Calculated properties

- bare GaP (110) surface, reaction NH3(g) → NH2* + H* (dissociative adsorption; NH2 goes to the Ga atom and H to the P atom) at two bonded surface atoms (bare Ga and bare P), A_cell = 1.25 nm²: r2SCAN+rVV10 (remark: this method missed its lab check on barriers) activation energy from the adsorbed state 1.98 eV, transition-state energy relative to the separated reactants 0.52 eV, activation energy of the backward reaction 1.03 eV